DFT results

formula; system; method; remark; net Mo growth per cycle at 200 °C [atoms/nm²]; net Mo growth per cycle at 300 °C [atoms/nm²]; net Mo growth per cycle at 400 °C [atoms/nm²]
Mo deposition on an Mo(111) substrate by thermal ALD with sequential exposures to MoCl5 and then N2H4; doses: 10 Pa for 2 s then 100 Pa for 10 s, with 5 s purges; a mean-field microkinetic model on RPBE//rev-vdW-DF2 (worse than guessing on published processes); "this model missed its lab check; saturation is unsure, as dense layers rebuild the surface; etching; that may be false, as this functional puts deposition too far uphill"; -1.9; -2.4; -140